gaseous InMe2(SiCl3)⁺, doublet, cation of: dimethyl(trichlorosilyl)indium; ωB97X-D3(BJ); zero point energy (ZPE): 2.126 eV
gaseous CCl2BrI, name: bromodichloroiodomethane; ωB97X-D3(BJ); zero point energy (ZPE): 0.232 eV; lowest harmonic vibrational frequency: 136 cm-1; maximum harmonic vibrational wavenumber: 816 cm-1
gaseous RuMeF⁻, quartet, anion of: fluoro(methyl)ruthenium; ωB97X-D3(BJ) (remark: a structure keeps a stray imaginary mode); zero point energy (ZPE): 0.942 eV; maximum harmonic vibrational wavenumber: 3057 cm-1
gaseous GeMeI2⁻, singlet, anion of: diiodo(methyl)germanium; ωB97X-D3(BJ); zero point energy (ZPE): 1.019 eV; lowest harmonic vibrational frequency: 58 cm-1; maximum harmonic vibrational wavenumber: 3158 cm-1
gaseous GeH3(vinyl), name: vinylgermane; ωB97X-D3(BJ); zero point energy (ZPE): 1.796 eV
gaseous Ti(GeH3)Cl3⁺, doublet, rearranged, cation of: trichloro(germyl)titanium; ωB97X-D3(BJ); zero point energy (ZPE): 0.786 eV; lowest harmonic vibrational frequency: 13 cm-1; maximum harmonic vibrational wavenumber: 2296 cm-1
gaseous W(vinyl)Cl5⁻, doublet, anion of: pentachloro(vinyl)tungsten; ωB97X-D3(BJ); zero point energy (ZPE): 1.308 eV
gaseous Ir(NMe2)⁺, doublet, cation of: (dimethylamido)iridium; ωB97X-D3(BJ) (remark: a ground state's spin is unsure); zero point energy (ZPE): 2.235 eV
gaseous GaBr3(NCMe), name: (acetonitrile)tribromogallium; ωB97X-D3(BJ); zero point energy (ZPE): 1.369 eV
gaseous WO2(OEt)2⁻, doublet, anion of: diethoxodioxotungsten; ωB97X-D3(BJ); zero point energy (ZPE): 3.979 eV
gaseous TiCpBr2⁻, triplet, anion of: dibromo(cyclopentadienyl)titanium; ωB97X-D3(BJ); zero point energy (ZPE): 2.329 eV
gaseous TaF5(thf)⁻, doublet, anion of: pentafluoro(tetrahydrofuran)tantalum; ωB97X-D3(BJ); zero point energy (ZPE): 3.521 eV
gaseous TaF(NH2), name: amidofluorotantalum; ωB97X-D3(BJ) (remark: a ground state's spin is unsure); zero point energy (ZPE): 0.704 eV; lowest harmonic vibrational frequency: 120 cm-1; maximum harmonic vibrational wavenumber: 3669 cm-1
gaseous Hf(NH2)2(NMe2)2, name: diamidobis(dimethylamido)hafnium; ωB97X-D3(BJ); zero point energy (ZPE): 5.777 eV
gaseous Mn(EtCp), name: (ethylcyclopentadienyl)manganese; ωB97X-D3(BJ); zero point energy (ZPE): 3.823 eV
gaseous 4-FC6H4NH2, name: 4-fluoroaniline; ωB97X-D3(BJ); zero point energy (ZPE): 2.997 eV
gaseous MgH(OiPr)⁺, doublet, cation of: hydrido(isopropoxo)magnesium; ωB97X-D3(BJ); zero point energy (ZPE): 2.731 eV
gaseous PtF3⁻, singlet, anion of: platinum trifluoride; ωB97X-D3(BJ); zero point energy (ZPE): 0.133 eV
gaseous In(SiH3)⁺, doublet, cation of: (silyl)indium; ωB97X-D3(BJ); zero point energy (ZPE): 0.639 eV; lowest harmonic vibrational frequency: 183 cm-1; maximum harmonic vibrational wavenumber: 2312 cm-1
gaseous Rh(MeCp)⁻, quartet, anion of: (methylcyclopentadienyl)rhodium; ωB97X-D3(BJ); zero point energy (ZPE): 2.997 eV
gaseous InH2(NH2), name: amidodihydridoindium; ωB97X-D3(BJ); zero point energy (ZPE): 1.003 eV; lowest harmonic vibrational frequency: 195 cm-1; maximum harmonic vibrational wavenumber: 3723 cm-1
gaseous ZrF(NMe2)⁺, doublet, cation of: (dimethylamido)fluorozirconium; ωB97X-D3(BJ); zero point energy (ZPE): 2.278 eV
gaseous Zr(SH)4, name: tetrakis(sulfanyl)zirconium; ωB97X-D3(BJ); zero point energy (ZPE): 0.964 eV
gaseous MoO2Cl(OiPr)⁺, doublet, cation of: chloro(isopropoxo)dioxomolybdenum; ωB97X-D3(BJ) (remark: the ion is at best metastable); zero point energy (ZPE): 2.832 eV